{"compound": "layered hexagonal (held flat) Al0.67Sc0.33N with Zn on 4.17% of the cation sites and Hf on 4.17% of the cation sites", "system": "stress-free, one quasi-random Al28Sc16Hf2Zn2N48 cell", "method": "HSE06 on r2SCAN+rVV10 geometries", "remark": "not checked against measurements", "VBM relative to wurtzite, aligned at the anions [eV]": 0.91, "CBO with respect to the wurtzite phase (anion-aligned, positive if higher than in wurtzite) [eV]": -0.51}
{"compound": "In-Zn-O in the amorphous phase (In:Zn at. ratio 1:1)", "system": "O atom (of a hydroxyl; neighbours Zn at 2.07 Å (which has 4 O), Zn at 2.07 Å (4 O), Zn at 2.07 Å (4 O); H at 0.987 Å; 0.99 Å from the defect) at interstitial H (charge +1; as a hydroxyl; nearest metals Zn at 2.3 Å, Zn at 2.3 Å, Zn at 2.6 Å, Zn at 2.9 Å and In at 3.0 Å)", "method": "HSE06 ΔSCF on r2SCAN geometries", "remark": "a learned potential made the glass; without the cell's charged background, about 0.2 eV higher per unit of positive charge", "XPS chemical shift ΔE_b of the O 1s level relative to its mean in the defect-free film [eV]": 1.53}
{"compound": "H adsorbed on clean Nb(110), coverage 1.1 nm⁻²", "system": "0.92 nm² cell", "method": "r2SCAN+rVV10", "remark": "from a provisional projection", "average H–Nb ICOHP of added H bonded to 3 Nb [eV]": -1.66, "mean ICOBI per H–Nb bond, added H with 3 Nb neighbours": 0.25}
{"compound": "a-In–Ga–Zn–O with cation ratio In:Ga:Zn = 5:1:6", "system": "O atom (bonded to 1 In and 2 Zn; 2.85 Å from the defect) at an O vacancy holding one H (charge +1; as H on metal; the missing O was bonded to 3 In and 1 Ga; nearest metals Ga at 1.7 Å, In at 2.4 Å, In at 2.4 Å, In at 2.8 Å and Zn at 3.5 Å)", "method": "LAK on r2SCAN geometries", "remark": "such values missed their lab check; a learned potential made the glass", "oxygen-17 quadrupolar coupling C_Q [MHz]": 4.00}
{"compound": "H-covered Ge(001)-2×1", "system": "neutral Pb atom on Ge's site, 1.28 nm² cell", "method": "HSE06-D3(BJ)//r2SCAN+rVV10", "remark": "r2SCAN+rVV10 missed its lab check", "segregation energy from layer 9 to the surface layer, negative if favorable [eV]": 0.02, "E_seg(9→2), negative = favourable [eV]": -0.13, "E_seg(9→3), inter-row site, negative = favourable [eV]": -0.25, "E_seg(9→3), site below a dimer row, negative = favourable [eV]": 0.14, "E(layer 4, between dimer rows) − E(layer 9) [eV]": -0.17, "ΔE_seg (L9 → L4, sub-dimer-row site), <0 favourable [eV]": 0.17}
{"compound": "V_O with added F near the a-La2O3/a-SiO2 interface", "system": "3.1 Å into the amorphous La2O3 from interface 1", "method": "TASK", "remark": "one site in one model; shallow levels aren't counted", "most stable defect charge state with the Fermi energy at the amorphous La2O3 valence-band edge [e]": 1, "most stable charge state when E_F lies at the CBM of a-La2O3 [e]": -1}
{"compound": "intermetallic PtAl2", "space_group": "Fm-3m", "system": "Ga diffusion by exchange with a vacancy, on Al's site, paired with a vacancy of Al", "method": "RPBE on r2SCAN geometries", "remark": "the same calculation in r2SCAN missed its lab check", "activation energy of diffusion at a fixed vacancy concentration [eV]": 0.83}
{"compound": "In-Ga-O in the amorphous phase (In:Ga at. ratio 2:1)", "system": "In atom (bonded to 5 O; to 6 O without the defect; 3.89 Å from the defect) at an O vacancy holding two H (charge +2; as one H on metal and a hydroxyl; the missing O was bonded to 2 In and 2 Ga; nearest metals Ga at 1.8 Å, Ga at 1.9 Å, In at 2.7 Å, In at 3.2 Å and Ga at 3.5 Å)", "method": "LAK on r2SCAN geometries", "remark": "such values missed their lab check, which had only other elements; a learned potential made the glass; includes a lasting rearrangement of the glass", "¹¹⁵In quadrupolar coupling constant C_Q [MHz]": 146}
{"compound": "polar orthorhombic Hf0.75Zr0.25O2 (space group 29) with cation-site Ca at 6.25% and compensating O vacancies on 3.12% of the O sublattice", "system": "stress-free, one quasi-random Hf23Zr7Ca2O62 cell, lowest unconstrained path found for polarization reversal in 32 formula units", "method": "HSE06 on r2SCAN+rVV10 geometries", "remark": "not checked against measurements", "polarization reversal barrier [meV per formula unit]": 36.6}
{"compound": "a free-standing (112) film of 8 cation layers cut from tetragonal (P42/nmc) Hf0.5Zr0.5O2", "system": "indexed on a 3.6 × 3.6 × 5.2 Å cell, Hf and Zr in alternate planes, with 1 × (O replaced by 2 Cl) on each face per 37 Å² cell", "method": "r2SCAN+rVV10", "remark": "not checked against measurements; it may have no barrier to the lower form; only metastable; the k-mesh can miss a band edge", "ionisation energy I measured to the upper of the slab's two vacuum levels [eV]": 8.36, "ionisation potential referenced to the lower of the two faces' vacuum levels [eV]": 8.25, "electron affinity (EA) at the higher-vacuum-level face [eV]": 4.41, "electron affinity relative to the lower of the film's two vacuum levels [eV]": 4.31}
{"compound": "o-phase Hf0.5Zr0.5O2(100) on an amorphous SiO2 layer", "system": "Zr atom (bonded to 7 O at 2.05 to 2.45 Å; 2.4 Å from the defect's centre; 4.2 Å into the orthorhombic Hf0.5Zr0.5O2 from the interface) at an O vacancy (charge +2; 3.0 Å into the orthorhombic Hf0.5Zr0.5O2 from the interface) in a stack", "method": "HSE06 ΔSCF", "remark": "atoms' shifts narrowly missed their lab check; one small model of the interface; the alloy is an ordered stand-in", "change in the same atom's Zr 3d binding energy on introducing the defect [eV]": 0.39}
{"compound": "gaseous PPhCl2", "system": "name: dichloro(phenyl)phosphine", "method": "binary-encounter-Bethe (BEB) theory on G0W0 levels//ωB97X-D3(BJ)", "remark": "not checked against measurements", "electron-impact total ionization cross section (TICS) at 70 eV [Å²]": 24.0, "electron-impact total ionization cross section (TICS) at 100 eV [Å²]": 23.0, "electron-impact total ionization cross section (TICS) at 200 eV [Å²]": 17.8, "electron-impact total ionization cross section (TICS) at 500 eV [Å²]": 10.2, "electron-impact total ionization cross section (TICS) at 1000 eV [Å²]": 6.16}